Formula; System; Functional; Remark; lg of the uptake rate on surface-oxidised Cu relative to that on SiO₂, at 150 °C; lg of the uptake rate on surface-oxidised Cu relative to that on SiO₂, at 250 °C; lg of the uptake rate on surface-oxidised Cu relative to that on SiO₂, at 350 °C
Cu with native oxide, represented by Cu₂O(100) bearing 5.6 bridging OH/nm², compared to a-SiO₂ bearing 4.1 OH/nm²; initial uptake of tetrakis(dimethylamido)molybdenum with no inhibitor, precursor supplied at 10 Pa; transition-state theory on r²SCAN+rVV10 (no better than guessing on published processes); "this method missed its lab check on sticking probabilities; first steps on ideal surfaces, not a film's selectivity; one patch of a glass that a learned potential made; the slab has a lower form; this approach missed its lab check on selectivity; uptake on SiO2 may be too high"; 0.0; -0.8; -1.7